Calculated properties

| Compound | Space group | System | Method | Remark | Result |
|---|---|---|---|---|---|
| tetragonal MgHfZrPd intermetallic | P4mm | - | HSE06 | - | density of states within about 0.4 eV of the Fermi level 0.436 states/eV per atom |
| orthorhombic MgAsP | I212121 | superlattice period 1 + 1 | PBEsol | doubtful | mean electronic relative permittivity 10.42; long-wavelength refractive index (mean over directions) 3.228 |
| 1T-vanadium(IV) telluride | P-3m1 | - | r²SCAN+D3(BJ) | - | formation energy -0.42 eV per atom |
| orthorhombic MoPdPt intermetallic | Cmmm | superlattice period 1 + 1 | AM05 | - | density of states within about 0.4 eV of the Fermi level 0.769 states/eV per atom |
| monoclinic hafnium zirconium titanium telluride (HfZrTi2Te8) | P2/m | superlattice period 1 + 1 | r²SCAN+D3(BJ) | - | density 6.662 g/cm³; mean distance to the nearest neighbour 2.805 Å; lattice constant a 6.724 Å; lattice constant b 3.885 Å; lattice constant c 13.23 Å; β of the conventional cell 90.17 ° |
| V2FeRu | P4/mmm | 1 + 1 superlattice | PBEsol | - | density of states within about 0.4 eV of the Fermi level 1.228 states/eV per atom; spin polarisation near the Fermi level 34.45 %; largest spin moment on one atom 1.468 μB |
| orthorhombic CuAgC4N6 | Amm2 | superlattice period 2 + 2 | EV93 | - | computed band gap 2.90 eV |
| monoclinic Ti4InPb intermetallic | C2/m | superlattice period 2 + 2 | TM | - | density of states within about 0.4 eV of the Fermi level 1.072 states/eV per atom |
| tetragonal TaIrRhZn intermetallic | I-4m2 | - | r2SCAN | - | lattice constant a 4.110 Å; lattice constant c 6.977 Å; density 15.26 g/cm³; mean distance to the nearest neighbour 2.695 Å; mean distance from Ta to its 12 nearest neighbours 2.766 Å |
| BaMgSbH | P4/nmm | - | SOGGA | - | hole mass (harmonic mean over directions) 0.355 m_e |
| hexagonal palladium platinum silicide (PdPtSi) | P63mc | - | OFR2 | - | density of states within about 0.4 eV of the Fermi level 0.301 states/eV per atom |
| monoclinic manganese platinum selenide (MnPtSe4) | C2/m | - | LDA | - | reflectance at 589 nm 54.97 %; refractive index at 589 nm 3.427; extinction coefficient at 589 nm 3.293; refractive index at 193 nm 1.409; extinction coefficient at 193 nm 1.437 |